SrBiO2Cl in P2_1/m by HSE06 → volume 22 Å³ per atom
Rh2O3(II)-type Fe2O3 in Pbcn, Cl on the O site (ClO) (site 1 of 2), 1 in every 24 substituted by r2SCAN (remark: doubtful: the run may have ended in a false, metastable or unconverged electronic or spin state) → lattice constant a 7.316 Å, lattice constant b 5.106 Å, lattice constant c 5.265 Å, mean distance from the doped site to its 4 nearest neighbours 2.293 Å, change in volume per atom -1.893 %
AgCdGaTe3 in Cm, (0 1 0) face, 8.9 Å slab by r2SCAN → electron affinity 3.6 eV
Ba2CdWO6 in I4/m by r2SCAN → calculated widest gap near the Fermi level 3.595 eV, calculated gap between filled and empty levels 3.595 eV
Ca2PtAuN in P4/mmm, P on the N site (PN), 1 in every 8 substituted by r2SCAN+SOC → density of states within about 0.4 eV of the Fermi level 0.402 states/eV per atom
Nb10Mo in C2/m by r2SCAN → lattice constant a 13.47 Å, lattice constant b 4.643 Å, lattice constant c 7.195 Å
BiSb3S8 in Cm by r2SCAN+D3(BJ) (remark: doubtful) → hole mass (harmonic mean over directions) 0.319 m_e
MgNi2In in P4/mmm, Cu substituting for Mg, 1 in 8 by r2SCAN → density of states within about 0.4 eV of the Fermi level 0.526 states/eV per atom